r2SCAN+rVV10 predicts that the reaction Si-H* + HfCp(NMe2)3 → Si-NMe2* + HfH(C5H5)(NMe2)2 (HfCp(NMe2)3 = (cyclopentadienyl)tris(dimethylamido)hafnium) on α-cristobalite SiO2(101) with 4.9 Si-H per nm² (1.63 nm² cell) has a length of the new Si-N bond in the product of 1.69 Å.